{"formula": "ordered InSe0.75S0.25", "sg": "R3m", "case": "carriers: electrons", "xc": "HSE06", "minimum vertical separation between the two lowest conduction bands near the CBM (HSE06 without SOC, up to 5 eV) [eV]": 1.03}